First-principles data

We ran PBEsol ΔSCF on r2SCAN geometries on Al on Zn's site next to interstitial H in zinc-blende ZnS [F-43m] (charge 0, atom: Al with 1 H at 1.64 Å and 4 S at 2.32 to 2.56 Å, part of the defect) (remark: such values missed their lab check, which had only other elements) and found that its core-level Al 2p binding-energy shift (relative to Al on Zn's site at charge +1) is -1.04 eV. When a vacancy–calcium defect pair (V_O–Ca_Al) in α-alumina (charge +1, atom: Al with 5 O at 1.74 to 1.96 Å, 2.1 Å from the defect) is calculated with r2SCAN ΔSCF (remark: such values missed their lab check, which had only other elements), the core-level Al 2p binding-energy shift (relative to the perfect crystal) is 0.77 eV, the initial-state part of the Al 2p shift (relative to the perfect crystal) is 0.77 eV and the final-state (screening) part of the Al 2p shift (relative to the perfect crystal) is 0.00 eV. We ran PBEsol ΔSCF on HSE06 geometries on an Al atom (bonded to 1 F at 1.74 Å, 4 O at 1.91 to 2.19 Å and 1 As at 2.66 Å; bonded to the added F; 1.2 Å into the amorphous Al2O3 from the interface) at an As dangling bond (backed by one Al, one Ga and one In) with added F (charge -1; spin moment 1 μB; 0.3 Å into the In0.5Ga0.5As from the interface) in a stack of Al2O3-covered, arsenic-terminated In0.5Ga0.5As(001) (remark: atoms' shifts narrowly missed their lab check; one small model of the interface; the alloy is an ordered stand-in; the mean of any spin-split line; the passivant doesn't stay bonded at the defect; the defect has rebonded away from its first site; the frozen core made Al's shifts 12% off in test molecules) and found that its core-level Al 2p binding-energy shift (relative to the mean line inside the amorphous Al2O3 without the defect) is -0.95 eV. We ran HSE06 ΔSCF on an Al atom (bonded to 1 H at 1.77 Å and 4 O at 1.81 to 1.87 Å; bonded to the added H; 5.3 Å into the amorphous Al2O3 from the other interface) at interstitial H (charge -1; 4.7 Å into the amorphous Al2O3 from the interface) in a stack of amorphous HfO2 on an amorphous Al2O3 substrate (remark: atoms' shifts narrowly missed their lab check; one small model of the interface; the frozen core made Al's shifts 12% off in test molecules) and found that its core-level Al 2p binding-energy shift (relative to the mean line inside the amorphous Al2O3 without the defect) is -0.48 eV. We ran PBEsol ΔSCF on HSE06 geometries on an Al atom (bonded to 4 O at 1.80 to 1.88 Å; 1.9 Å from the defect's centre; 4.1 Å into the amorphous Al2O3 from the interface) at an O vacancy (charge +1; spin moment 1 μB; 4.4 Å into the amorphous Al2O3 from the interface) in a stack of a-Al2O3/β-Ga2O3(-201) (remark: atoms' shifts narrowly missed their lab check; one small model of the interface; the glass has partly ordered; the mean of any spin-split line; the frozen core made Al's shifts 12% off in test molecules) and found that its core-level Al 2p binding-energy shift (relative to the same atom without the defect) is 0.38 eV. We ran HSE06 ΔSCF on r2SCAN geometries on an indium–aluminum defect pair (In_Hf–Al_Hf) in monoclinic hafnium oxide [#14] (charge -2, atom: Al with 6 O at 1.85 to 2.12 Å, part of the defect) (remark: such values missed their lab check, which had only other elements) and found that its core-level Al 2p binding-energy shift (relative to Al on Hf's site at charge -1) is -0.41 eV. When an Al atom (bonded to 4 O at 1.73 to 1.81 Å; 2.2 Å from the defect's centre; 2.6 Å into the amorphous Al2O3 from the interface at the Ga face (0001) of Al0.25Ga0.75N) at an O vacancy (charge +2; 3.0 Å into the amorphous Al2O3 from the interface at the Ga face (0001) of Al0.25Ga0.75N) in a stack of Al2O3 on Al0.25Ga0.75N(0001) is calculated with PBEsol ΔSCF on HSE06 geometries (remark: atoms' shifts narrowly missed their lab check; one small model of the interface; the glass has partly ordered; the frozen core made Al's shifts 12% off in test molecules), the core-level Al 2p binding-energy shift (relative to the same atom without the defect) is 1.05 eV, the initial-state part of the Al 2p shift (relative to the same atom without the defect) is 0.98 eV and the final-state (screening) part of the Al 2p shift (relative to the same atom without the defect) is 0.07 eV. When an oxygen–hafnium defect pair (O_N–Hf_Al) in 2H-aluminum nitride (charge 0, atom: Al with 1 O at 1.79 Å and 3 N at 1.86 to 1.89 Å, 1.8 Å from the defect) is calculated with PBEsol ΔSCF on r2SCAN geometries (remark: such values missed their lab check, which had only other elements), the core-level Al 2p binding-energy shift (relative to the perfect crystal) is 0.27 eV. We ran r2SCAN ΔSCF on HSE06 geometries on an Al atom (bonded to 3 O at 1.68 to 1.79 Å and 1 H at 1.69 Å; bonded to the added H; 1.2 Å into the amorphous Al2O3 from the interface) at an O vacancy with added H (charge +1; 1.1 Å into the amorphous Al2O3 from the interface) in a stack of amorphous Al2O3 on an amorphous SiO2 substrate (remark: atoms' shifts narrowly missed their lab check; one small model of the interface; the frozen core made Al's shifts 12% off in test molecules) and found that its core-level Al 2p binding-energy shift (relative to the same atom without the defect) is 0.59 eV.